## a-InGaZnO$_{4}$ at a low density of 4.75 g/cm³, Ga atom (bonded to 4 O; 2.76 Å from the defect) at an O vacancy holding two H (charge +2; as one H on metal and a hydroxyl; the missing O was bonded to 1 Ga and 2 Zn; nearest metals Ga at 1.8 Å, Zn at 2.5 Å, Zn at 2.8 Å, In at 3.1 Å and Ga at 3.7 Å)
HSE06 on r2SCAN geometries results
remark: such values missed their lab check; a learned potential made the glass
⁷¹Ga NMR quadrupolar coupling parameter C_Q: 15.1 MHz